DFT results

Crystal  Functional  Remark  Activation barrier relative to the adsorbed reactant [eV]
transfer of (CH3)3CNH2 from adsorbed Ta((CH3)3CNH2)(NH) onto the N-terminated ε-TaN(10-11) surface to leave adsorbed Ta(NH)  r2SCAN+rVV10//rev-vdW-DF2  the same calculation in rev-vdW-DF2 missed its lab check; the barrier may be far too high, as the path may not begin at the reactant's lowest pose  1.54
the reaction CH3CH(CH2)CH3* → CH3CH(CH2)CH2* + H* on Al/Ir-terminated IrAl(110)  RPBE//rev-vdW-DF2  -  0.61
cyclo[CH(SiCl2)CHCHCHCH]* ⟶ cyclo[CH(SiCl)CHCHCHCH]* + Cl* on Mo3Si(110) with Si termination  RPBE//rev-vdW-DF2  -  0.56
loss of one Br atom from adsorbed BHBr to the Mo(110) surface, leaving BH* and Br*  r2SCAN+rVV10//rev-vdW-DF2  the same calculation in rev-vdW-DF2 missed its lab check  0.07
the reaction Co(Cp)* → Co* + (Cp)* on Co/Si-terminated CoSi2(110)  RPBE//rev-vdW-DF2  -  0.19
CH2CHC(ads) → CHCHC(ads) + H(ads) on Si-terminated tetragonal MoSi2(112)  RPBE//rev-vdW-DF2  -  1.53
the reaction SiF2N(CH3)2* → N(CH3)2* + SiF2* on Si-terminated NbSi2(10-12)  RPBE//rev-vdW-DF2  -  0.94
dissociation of adsorbed Ta(CO)4 into adsorbed Ta(CO)3 and CO on the Si-terminated TaSi2(10-12) surface  r2SCAN+rVV10//rev-vdW-DF2  the same calculation in rev-vdW-DF2 missed its lab check; the surface itself rearranges; the barrier may be too low, as DFT didn't follow the whole path  0.36